First-principles data

[DFT (r2SCAN)] HfZrSi4 (hafnium zirconium silicide) (Amm2): net moment = 0.00 μB/atom
[DFT (r2SCAN)] MnFeGe (P4/nmm): density = 7.49 g/cm³, energy above competing phases = 25 meV/atom, cohesive energy = 4.06 eV/atom, states at Fermi level = 0.53 per eV per atom
[hybrid DFT (HSE06)] CdGeI4 (C2/m): calculated least direct gap = 2.90 eV
[r²SCAN+U fit to orders] CsCoF3 (cesium cobalt fluoride) (P63/mmc), transition: Curie: Curie-Weiss temperature by the fit to orders = 25 K; vs measured: CsCoF3 (R-3m): Curie-Weiss temperature -60 K
[r²SCAN+U] Na2TlCrO4 (sodium thallium chromium oxide) (I-42m): largest atomic moment = 0.81 μB, magnetisation = 0.00 T, lead of parallel spins over the best other order = -2 meV per magnetic atom
[DFT (PBE)] antiperovskite Fe3ZnC: largest atomic moment = 1.34 μB, magnetisation = 0.89 T, size of the spin polarisation at Fermi level = 85 %, lead of parallel spins over the best other order = 49 meV per magnetic atom
[PBEsol+DMFT at 600 K, paramagnetic] MnSn(BO3)2 (R-3), double counting: following, kelvin: 600: gap of the paramagnet by DMFT = 4.0 eV, paramagnet's largest lasting local moment along one axis by DMFT = 4.9 μB, largest instantaneous local moment along one axis by DMFT = 4.89 μB
[DFT (r2SCAN)] TlZrSe2 (thallium zirconium selenide) (P63/mmc): density = 7.35 g/cm³, cohesive energy = 4.36 eV/atom, states at Fermi level = 0.25 per eV per atom